Formula; Symmetry; System; Functional; Remark; Result
CdZn2O3; P3m1; +2.25% biaxial strain in the (10-10) plane; MACE-MPA-0 (machine-learned potential); -; volume 14.1 Å^3/atom
C₄H₆N₄O₃Se₂; P1̄; -; r²SCAN+D3(BJ); doubtful; reciprocal of the direction-averaged inverse hole effective mass 5.854 m0
CoPtPdCu; P4mm; spins up-up-down; OFR2; -; "density of states within about 0.4 eV of the Fermi energy 0.884 states/eV per atom; spin polarization near EF -16.37 %; maximum site-projected spin moment 1.880 Bohr magnetons; ΔE with respect to the parallel-spin start 145.2 meV per Co atom"
Ni2CoAl4; P4/mmm; -; MS1; -; volume 13.1 Å^3/atom
Ta₂Co₂AlSb; I4̄2d; -; r2SCAN meta-GGA; -; volume 16.4 Å^3/atom
MgSnC₂N₄; R3̄m; -; PET-OMat-S (machine-learned potential); -; volume 13.8 Å^3/atom
Cd3Mg2Se4Te; R3m; -; r2SCAN meta-GGA; -; electron band mass 0.15 m0
Au6In5; C2/m; -1.5% uniaxial strain along [100]; HSE06 hybrid DFT; -; volume 21.0 Å^3/atom